DFT results

BaBiS2F [P4/nmm] by r2SCAN -> formation energy -1.98 eV per atom
CaPtP [P63/mmc] by PBEsol -> formation energy -1.15 eV per atom
CaMgAu2 [R-3m] by PET-MAD-S 1.6 (machine-learned potential) -> formation energy -0.70 eV per atom
HfAu8 [I4/mmm] by PBEsol -> formation energy -0.19 eV per atom
tetragonal HfTa2MoC4 [I-4m2, no. 119] by HSE06 -> formation energy -0.59 eV per atom
hexagonal CaZnGe [P6_3/mmc, no. 194] by r2SCAN+SOC (remark: doubtful: it includes the strain energy of another functional's geometry) -> formation energy -0.62 eV per atom
tetragonal Ti3FeIr2 [P4/mmm, no. 123] by LDA (remark: doubtful: it includes the strain energy of another functional's geometry) -> formation energy -0.75 eV per atom
monoclinic SrV2O6 [C2/m, no. 12] by r2SCAN -> formation energy -2.79 eV per atom
monoclinic TaNi2S3 [P2_1/m, no. 11] by r2SCAN+D3(BJ) -> formation energy -0.79 eV per atom
orthorhombic Cu2ZnGeSe3Te [Amm2, no. 38] by BEEF-vdW (remark: doubtful: it includes the strain energy of another functional's geometry) -> formation energy -0.28 eV per atom
TaMoN2 [P-3m1] by PET-OMat-S (machine-learned potential) -> formation energy -0.72 eV per atom
cubic Zr4RuOs3Fe4Sn4 [P-43m, no. 215] by r2SCAN -> formation energy -0.20 eV per atom